Computed values

| Crystal | Symmetry | System | Theory | Remark | Result |
|---|---|---|---|---|---|
| CoTa3HfZr | I4/mmm | - | GAM | doubtful: it includes the strain energy of another functional's geometry | formation energy referenced to the P4/mmm phases of ZrHf4Co and ZrTa4Co 10.43 meV per atom |
| ZnPd2Mg | P4/mmm | - | DFT-LDA | doubtful: it includes the strain energy of another functional's geometry | E_f -0.65 eV atom⁻¹ |
| TiPt | P4/mmm | (110) surface, 5.9 Å film | HSE | - | near-Fermi-level density of states (DOS, window half-width ≈ 0.2 eV) 1.053 states/eV per atom |
| cadmium metagermanate (CdGeO3) | C2/c | (001) surface plane, t_film = 10.5 Å | HSE | - | conduction band minimum below the vacuum level 4.51 eV |